Formula; Method; Remark; Result
gas-phase protolysis WH2Cp2 + CH3CH2OH → WH(CH3CH2O)Cp2 + H2; PBE0-D3(BJ)//ωB97X-D3(BJ); the same calculation in ωB97M-V missed its lab check on activation energies; activation enthalpy at 298 K relative to the separated reactants on the singlet surface 219.2 kJ mol⁻¹
the gas-phase protolysis SiH2I2 + CH3CH2OH → SiHI2OCH2CH3 + H2; ωB97M-V//ωB97X-D3(BJ); this method missed its lab check on activation energies; activation enthalpy at 298 K relative to the separated reactants on the singlet surface 106.6 kJ mol⁻¹
homogeneous gas-phase protolytic reaction between Ta(NH2)2I3 and NH3 producing Ta(NH2)3I2 and HI; r2SCAN-D4//ωB97X-D3(BJ); "the same calculation in ωB97M-V missed its lab check on activation energies; the saddle lies below the separated products"; activation enthalpy at 298 K relative to the separated reactants on the singlet surface 7.9 kJ mol⁻¹
Ir(PF3)4 + HCl abstraction channel of the gas-phase Cl + IrH(PF3)4 reaction; ωB97M-V//ωB97X-D3(BJ); "this method missed its lab check on activation energies; strong spin-orbit coupling is left out"; activation enthalpy at 298 K relative to the separated reactants on the doublet surface -37.7 kJ mol⁻¹